We ran LAK on r2SCAN geometries on an O atom (neighbours Zn at 1.93 Å (which has 4 O), In at 2.09 Å (4 O), In at 2.13 Å (5 O); 2.8 Å from the defect) at an O vacancy (charge +1; the missing O was bonded to 2 In and 1 Ga; nearest metals Ga at 2.0 Å, In at 2.3 Å, In at 2.6 Å, Zn at 2.8 Å and In at 3.1 Å) in a-InGaZnO4 model prepared by cooling at 270 K/ps (remark: a learned potential made the glass; this form is never the stable one in HSE06) and found that its net s spin on the atom (in its PAW sphere) is 0.005 electrons and its net p spin on the atom (in its PAW sphere) is 0.042 electrons.